Computed values

LaPdSb [F-43m, #216]
functional: DFT-LDA
bulk elastic modulus: 94 GPa